| Formula | Symmetry | System | Functional | Remark | Result |
|---|---|---|---|---|---|
| polar orthorhombic hafnium dioxide | No. 29 | scandium substituting for hafnium adjacent to magnesium substituting for hafnium, charge 0, spin 1/2, about C1 symmetry, nucleus: Mg with 7 O at 1.98 to 2.43 Å, part of the defect, 2.43 Å from the atom with the most spin | PBEsol on HSE06 geometries | a lower, rearranged state exists; the electron may be partly the host's own | magnesium-25 quadrupole coupling constant eQV_zz/h 8.48 MHz; site spin magnetisation (Voronoi-cell integration) -0.001 electrons |
| amorphous GaZnO_x (Ga/Zn = 2/1) | - | O atom (bonded to 2 Ga and 1 Zn; 2.91 Å from the defect) (the higher in shift of 2 such) at an O vacancy with two H 3.4 and 5.8 Å away (charge +2; as one H on metal and a hydroxyl; the missing O was bonded to 2 Ga and 1 Zn; the metals nearest to the vacant site are Ga at 1.7 Å, Ga at 2.0 Å, Zn at 2.2 Å, Ga at 3.3 Å and Zn at 3.4 Å) | DFT-r2SCAN | not checked against measurements; a learned potential made the glass; includes a lasting rearrangement of the glass; without the cell's charged background, about 0.2 eV higher per unit of positive charge; with the core hole its sign may differ | initial-state O 1s core-level binding energy shift relative to the O average in the defect-free film -0.07 eV; O 1s binding energy shift without final-state effects, relative to the same atom in the absence of the defect -0.17 eV |